Simulation summary

Q: What does PBE0@PBE give for KNaO6Ta2 (space group P4/mmm) (+2.4% biaxial (110) strain at constant perpendicular cell length)?
A: The theoretical E_g^dir is 4.656 eV.

Task: estimate the GGA-PBE result for AlAsGa2P2 (space group P3m1) (in the In2AlP2As lattice).
Answer: C33 87.86 GPa, C44 34.13 GPa, isotropic Poisson ratio (VRH) 0.085, v_L (polycrystal) 4.988 km s⁻¹, speed of sound (shear waves, polycrystal) 3.359 km s⁻¹ and Debye temperature derived from elastic moduli 371.3 K